According to r2SCAN, BaAl$_2$O$_4$ in P6$_3$/mcm, hexagonal has an electronic permittivity of 2.93, a lowest optical vibration at Γ of 45 cm⁻¹ and a highest vibration at Γ, with the longitudinal shift of 1005 cm⁻¹.
At the HSE06 level, La2MgZrO6 in P21/c shows an electronic permittivity of 4.13, a lowest optical vibration at Γ of 87 cm⁻¹ and a highest vibration at Γ, with the longitudinal shift of 686 cm⁻¹.
At the r2SCAN level, CeTh$_7$O$_{16}$ in Fm$\bar{3}$m, cubic shows an electronic permittivity of 4.83, a lowest optical vibration at Γ of 93 cm⁻¹ and a highest vibration at Γ, with the longitudinal shift of 596 cm⁻¹.
According to r2SCAN, LuWN$_3$ in C2/c, monoclinic has an electronic permittivity of 6.91, a lowest optical vibration at Γ of 63 cm⁻¹ and a highest vibration at Γ, with the longitudinal shift of 998 cm⁻¹.
At the HSE06, on the structure from r²SCAN level, Ba$_2$SrIrO$_6$ in C2/m, monoclinic shows an electronic permittivity of 4.73.
According to r2SCAN, Cd$_{14}$SnSe$_{16}$ in Cm, monoclinic has an electronic permittivity of 6.75.
At the r2SCAN level, rock-salt BaO in Fm-3m shows an electronic permittivity of 3.88, a lowest optical vibration at Γ of 103 cm⁻¹ and a highest vibration at Γ, with the longitudinal shift of 404 cm⁻¹. When it is measured, the electronic permittivity is 4 (298 K).
At the r2SCAN level, Hf$_2$GeSiO$_8$ in I$\bar{4}$, tetragonal shows an electronic permittivity of 4.17, a lowest optical vibration at Γ of 145 cm⁻¹ and a highest vibration at Γ, with the longitudinal shift of 955 cm⁻¹.